DFT results

With r2SCAN+rVV10, we obtain for tetragonal Ag2BeSe4Si (I-4, tetragonal) a net magnetization of 0.00 μB per atom.

Calculations on CsLiB2C14 (Pmmm) with DFT (r2SCAN) (remark: with most of the surface rearranged) yield a mean specific surface energy of the Wulff polyhedron of 0.67 J/m2, a Wulff area fraction of the main facet family of 77 %, a degree of flatness of the equilibrium particle shape of 5.79, an elongation of the equilibrium crystal shape of 1.17, an ECS sphericity of 0.54 and a formation energy of a 5-nanometer particle of -0.009 eV atom⁻¹.

Calculations on hexagonal As3In2S6Zr6 (P63/m, hexagonal) with DFT (r2SCAN) yield a formation enthalpy of -1.37 eV atom⁻¹.

Calculations on the monoclinic C2GdO4Ti4 (101) surface (P2/c, monoclinic) with DFT (r2SCAN) yield a surface energy σ of 1.29 J/m2.

Calculations on the (210) surface of Nb3Al2C (P4132) with DFT (r2SCAN) yield a WF of 4.03 eV.

Calculations on β-trisilicon tetranitride with DFT (r2SCAN) yield a mass density of 3.20 g/cm^3, an E_hull (compound itself excluded from the hull) of -498 meV atom⁻¹ and a crystal binding energy relative to isolated atoms of 6.01 eV atom⁻¹. When it is measured, the density is 3.2 g/cm³ (β, whisker). When Si3N4 (hexagonal) is measured, the cohesive energy is 5.93 eV per atom (atomization energy from thermochemical data at 298 K).

Calculations on monoclinic HfNO3Ta (P21/c, monoclinic) (ion: Cu, by: interstitial, directions: 1) with r2SCAN (on a learned potential's structures, which DFT didn't relax again where its forces were small, with any size correction from that potential's own relaxations) yield a migration energy Em of Cu_i along the easiest route of 2.04 eV.

Calculations on cubic Au3Fe4LaO12 (Im-3, cubic) with r2SCAN+U yield a net magnetization of 0.00 μB per atom.

Calculations on tetragonal Fe3Re3Sb2V10 (I4/mmm, tetragonal) with DFT (r2SCAN) yield a mass density of 9.17 g/cm^3, an E_hull (compound itself excluded from the hull) of 74 meV atom⁻¹, a crystal binding energy relative to isolated atoms of 5.14 eV atom⁻¹ and a density of states at the Fermi energy of 0.56 per eV per atom.

With DFT (r2SCAN), we obtain for CoBe (Pm-3m) (no spin) a formation enthalpy of -0.17 eV atom⁻¹.

With r2SCAN+U+rVV10, we obtain for CoSc2HfO6 (Ibca) a bulk modulus K of 186 GPa.

Calculations on tetragonal GeSbZr (P4/nmm, tetragonal) with DFT (r2SCAN) yield a formation enthalpy of -0.65 eV atom⁻¹.

Calculations on rhombohedral B2C2HfTa2 (R-3m, rhombohedral) with DFT (r2SCAN) yield a mean atomic volume of 10.6 A^3/atom.

With DFT (r2SCAN), we obtain for tetragonal N5ScZr4 (I4/m, tetragonal) a bulk modulus K of 255 GPa.

With DFT (r2SCAN), we obtain for a neutral niobium vacancy defect (Vac_Nb) in orthorhombic Nb8O14Sr (Pbam, orthorhombic) a vacancy-induced change in total magnetic moment of 1 μB.

Calculations on orthorhombic Al8H8Mo3N16Nb (Pmm2, orthorhombic) with DFT (r2SCAN) yield a net magnetization of 0.00 μB per atom.

Calculations on the (10-11) surface of Rh2Bi (P63/mmc) with r2SCAN+rVV10 yield a surface energy σ of 1.49 J/m2.

With r2SCAN+rVV10, we obtain for monoclinic P9Sb (P21/m, monoclinic) a formation enthalpy of 0.01 eV atom⁻¹.

Calculations on trigonal Al2Te4Zr (P-3m1, trigonal) with r2SCAN+D4 yield a mean atomic volume of 30.5 A^3/atom.

With DFT (r2SCAN), we obtain for cubic antiperovskite Ca3OSn a formation enthalpy of -1.81 eV atom⁻¹.

Calculations on the orthorhombic N3NbV (001) surface (Cmcm, orthorhombic) with DFT (r2SCAN) yield a WF of 4.34 eV.

With DFT (r2SCAN), we obtain for tetragonal Al3GaIr4 (P4/mmm, tetragonal) a formation enthalpy of -0.88 eV atom⁻¹.

Calculations on tetragonal sodium tetrasilicate (Na2Si4O9) (P-421m, tetragonal) with hybrid DFT (HSE06) yield a computed direct gap Eg^dir of 6.31 eV.

Calculations on monoclinic As6Ca8Cd7Se6 (Cm, monoclinic) with DFT (r2SCAN) yield a shear modulus G of 30 GPa and a Young's modulus E of 77 GPa.